{"formula": "LiLa2FeO6", "sg": "R-3", "case": "biaxial ε∥ = -2%, (11-20) plane", "xc": "r2SCAN", "remark": "not the ground state", "calculated E_gap [eV]": 1.1}
{"formula": "MgCdCu3Ga", "sg": "P6_3mc", "xc": "LDA", "calculated E_gap [eV]": 0.0}